Calculated properties

| compound | symmetry | case | theory | remark | result |
|---|---|---|---|---|---|
| Cu2InAlSe4 | I-4 | +3% uniaxial strain along [100] | r2SCANh | doubtful: it includes the strain energy of another functional's geometry | E(ε) − E(0) 1.976 meV/atom |
| MgCdSc4O8 | F-43m | - | GGA-PBEsol | - | bulk modulus 153 GPa |
| CaSrTi2O6 | Amm2 | - | revPBE | - | E_f -3.10 eV per atom |
| W4SSe7 | Cm | -1.5% uniaxial strain along [100] | r2SCAN+rVV10 | - | E(ε) − E(0) 0.812 meV/atom; uniaxial stress σ (positive in tension) -0.795 GPa |
| Sc3InN4 | C2/c | - | GGA-PBEsol | - | density 5.497 g/cm3; mean distance to the closest neighbouring atom 2.209 angstrom; unit cell dimension a 6.389 angstrom; unit-cell edge length b 12.80 angstrom; c lattice constant 5.521 angstrom; interaxial angle β in the conventional cell 125.1 deg |
| NiSe | Fm-3m | - | GGA-PBEsol | - | density of states within about 0.4 eV of the Fermi energy 0.738 states/eV per atom; modulus of rigidity (Hill average) 38.62 GPa; Young's modulus (Voigt–Reuss–Hill average) 105.6 GPa; ν_VRH 0.367; polycrystalline longitudinal elastic wave velocity vl 4.872 km/s; S-wave velocity of the polycrystalline material 2.232 km/s |
| MnFe2Co4Ni5 | Pmmm | +3.6% uniaxial strain along [001] | MEAM (force field) | - | E(ε) − E(0) 7.571 meV/atom; uniaxial stress σ (positive in tension) 6.117 GPa |
| Hg3SSe2 | Imm2 | - | GGA-PBEsol | - | density 7.881 g/cm3; mean distance to the closest neighbouring atom 2.587 angstrom; unit cell dimension a 4.284 angstrom; unit-cell edge length b 12.87 angstrom; c lattice constant 6.054 angstrom; mean distance between the mercury site and the 4 closest atoms 2.625 angstrom |
| Al4TeSe2S | - | sheet, +1% uniaxial strain in its plane, at right angles to a shortest lattice vector | PBE0@PBE | doubtful | CBM depth below vacuum 3.23 eV |
| Sr2TiNbO6 | P4/mmm | -2.4% uniaxial strain along [001] | GGA-PBEsol | - | average Poisson strain 0.508 % |
| ScI3O9 | P63 | - | r²SCAN | without LO-TO splitting | highest optical phonon frequency at Γ 850 cm^-1 |
| InSc2AlS6 | R3 | - | MACE-MPA-0 (machine-learned potential) | - | modulus of rigidity (Hill average) 32.39 GPa; Young's modulus (Voigt–Reuss–Hill average) 85.62 GPa; elastic modulus C11 126.9 GPa; elastic modulus C12 66.56 GPa; elastic modulus C13 53.28 GPa; elastic modulus C33 122.3 GPa |